Calculated properties

Task: estimate the DFT (r2SCAN) result for orthorhombic WTi3N4 in Pmm2.
Answer: mean density of states in a window of roughly ±0.2 eV centred on E_F 0.202 states/eV per atom, spin polarisation in the vicinity of the Fermi level -63.20 % and highest spin magnetic moment among all atomic sites 0.537 μ_B

Task: estimate the optB88-vdW result for orthorhombic Sc2Cu2Zn in Immm.
Answer: mean density of states in a window of roughly ±0.2 eV centred on E_F 0.870 states/eV per atom

Task: estimate the HSE12s result for MoPt2-type VNi2 (+1.6% biaxial strain in the (010) plane).
Answer: mean density of states in a window of roughly ±0.2 eV centred on E_F 0.644 states/eV per atom, avg. Fermi velocity v_F 4.719 10⁵ m/s, strain energy 3.571 meV/atom and ⟨σ_∥⟩ (tension positive) 3.150 GPa

Q: What does r²SCAN+rVV10 give for orthorhombic niobium digermanide (NbGe2) in Fddd?
A: The mean density of states in a window of roughly ±0.2 eV centred on E_F is 0.346 states/eV per atom.

Q: What does rMS-RPBEl give for orthorhombic VWCu2 in Cmmm?
A: The mean density of states in a window of roughly ±0.2 eV centred on E_F is 1.063 states/eV per atom and the avg. Fermi velocity v_F is 3.166 10⁵ m/s.

Q: What does r²SCAN+SOC give for tetragonal MnCuN in P4/nmm (at 12 GPa)?
A: The mean density of states in a window of roughly ±0.2 eV centred on E_F is 0.366 states/eV per atom, the highest spin magnetic moment among all atomic sites is 3.270 μ_B and the maximum absolute m_orb over all atomic sites is 0.011 μ_B.

Task: estimate the r²SCAN+rVV10 result for Zr2TiPt in P4/mmm (on the lattice of Zr2TiNi).
Answer: mean density of states in a window of roughly ±0.2 eV centred on E_F 0.867 states/eV per atom and avg. Fermi velocity v_F 3.034 10⁵ m/s

Q: What does optPBE-vdW give for tetragonal ZrTiPd in P4/nmm (+0.8% biaxial strain in the (001) plane)?
A: The mean density of states in a window of roughly ±0.2 eV centred on E_F is 0.847 states/eV per atom, the strain energy is 0.240 meV/atom and the ⟨σ_∥⟩ (tension positive) is 0.784 GPa.